Simulation summary

Ag₄SiCO₆ [Pm] by hybrid DFT (HSE06) (remark: doubtful: it includes the strain energy of another functional's geometry) → Ag₂CO₃–Ag₂SiO₃ mixing energy (P21/m endmembers as reference) 7.568 meV/atom